Computed values

| compound | space group | case | theory | remark | specific surface energy [J/m2] |
|---|---|---|---|---|---|
| RhO2 | No. 205 | (111) facet, 8.3-Å-thick slab | TM | doubtful: it includes the strain energy of another functional's geometry | 1.66 |